Simulation summary

formula  system  theory  remark  most stable charge state [e]
added Al atom in a-SiN:H (H content 20 at.%)  E_F = (E_VBM + E_CBM)/2  DD-PBE0 on r²SCAN geometries  not checked against measurements; the glass is a bond-switching model; the guest binds to a flaw of the glass in some cells  1